Calculated properties

wurtzite AlN (P63mc), Li on Al's site next to Li on Al's site, charge -1, spin 1/2, about C1 symmetry, nucleus: N with 4 Al at 1.89 to 1.90 Å, 2.83 Å from the atom with the most spin by PBEsol on HSE06 geometries (remark: the ground state is unsure) => isotropic ¹⁴N hyperfine coupling a 5.29 MHz, axial ¹⁴N hyperfine coupling b (A∥ = a + 2b) 1.72 MHz, quadrupole coupling eQVzz/h of ¹⁴N 0.12 MHz, net spin on the atom (in its Voronoi cell) 0.033 electrons